Calculations on an In atom (bonded to 6 O at 2.13 to 2.32 Å) in amorphous indium-gallium oxide (2:1 In:Ga) (quenched structure 5, no defects) with HSE06 on r2SCAN geometries (remark: such values missed their lab check, which had only other elements; a learned potential made the glass) yield a ¹¹⁵In C_Q of 281 MHz.